Compound & System & Method & Remark & Result \\
\hline
bare Ru(0001) versus amorphous SiO2 with 4.1 OH per nm² & initial uptake of (2,4-dimethylpentadienyl)(ethylcyclopentadienyl)ruthenium after the inhibitor acetylacetone (enol) (100 Pa; a layer with a one-molecule gap in each cell wherever it stays), precursor at 10 Pa & transition-state theory on optB88-vdW//r2SCAN+rVV10 (no better than guessing on published processes) & r2SCAN+rVV10 missed its lab check on sticking probabilities; first steps on ideal surfaces, not a film's selectivity; one patch of a glass that a learned potential made; the limits are for a further step that takes 1 s or no time; the slab has a lower form; this approach missed its lab check on selectivity; uptake on Ru(0001) may be too high; uptake on SiO2 is rough & lower bound on log10 of the ratio of uptake rates, Ru(0001) to SiO$_2$, at 150 °C 0.0; log10(uptake rate on Ru(0001) / uptake rate on SiO$_2$) at 150 °C, upper limit 4.2 \\
tetragonal (P42/nmc) HfO2 with Al on 6.25% of the cation sites and compensating vacancies on 1.56% of the O sites & clamped to the polar phase's (111) plane at +3% biaxial strain, in its own lowest orientation, one quasi-random Hf30Al2O63 cell & r2SCAN+rVV10 & not checked against measurements; the tetragonal cell is distorted, and is tetragonal only on average & shortest pseudocubic lattice parameter 5.065 angstrom; intermediate pseudocubic lattice parameter 5.080 angstrom; pseudocubic long-axis length 5.239 angstrom \\